r2SCAN molecular dynamics gives a knocked-on sulfur atom in WS2 (2H polytype, bonded to 3 W, 150-atom cell at 0 K, at r2SCAN+rVV10's lattice, kicked along [0.8 -1 0.2 -0.14], 60° from pointing at a bonded neighbour, on a line that passes 1.4 Å from the S atom 2.8 Å ahead, one trajectory after a recoil of 14.3 eV) a kinetic energy of the primary knock-on atom at 3.65 fs of 13.62 eV, a kinetic energy of the primary knock-on atom at 6.16 fs of 12.57 eV, a kinetic energy of the primary knock-on atom at 8.78 fs of 11.24 eV, a kinetic energy of the primary knock-on atom at 11.56 fs of 9.84 eV, a kinetic energy of the primary knock-on atom at 17.73 fs of 7.52 eV and a kinetic energy of the primary knock-on atom at 26.43 fs of 6.21 eV.